DFT results

HSE06 hybrid DFT gives TiMo2Al9 (Fmmm) a lowest optical phonon at the zone centre (negative if imaginary) of 121.4 cm⁻¹.